[vdW-DF3-opt1] Be2SnSiP4 (I-4), +3% biaxial strain in the (001) plane: V/N = 19 Å³ per atom
[DFT (LDA)] MgZn4Se5 (I-4m2, tetragonal): V/N = 22 Å³ per atom
[DFT-r2SCAN] BaSr2O3 (P-3m1, trigonal): lowest zone-center optical phonon frequency (negative if imaginary) = 67.19 cm^-1, average lattice thermal conductivity at 300 K = 4.287 W/mK, κL (⊥ c, 300 K) = 4.333 W/mK, c-axis κ_lat at 300 K = 4.194 W/mK, mean κ_lat of the monoisotopic crystal at T = 300 K = 4.296 W/mK
[MACE-MPA-0 (machine-learned potential)] Ba3InO5 (I4/mcm, tetragonal): single-crystal elastic constant C44 = 26.52 GPa, maximum zone-centre vibrational frequency of the computational cell = 549.3 cm^-1, polycrystalline Poisson's ratio ν (Hill average) = 0.309, vL (polycrystal) = 3.971 km s⁻¹, polycrystalline transverse sound velocity = 2.086 km s⁻¹, Debye temperature derived from elastic moduli = 259.2 K